Calculated properties

Q: What does LDA give for Zn substituting for Cd (ZnCd) (next to 4 S) in Cd₃S₂Se (space group Pmn2₁) (substituted fraction x = 1/12)?
A: The theoretical widest DOS gap near the Fermi level EF is 0.501 eV and the theoretical E_gap (HOMO-LUMO) is 0.501 eV.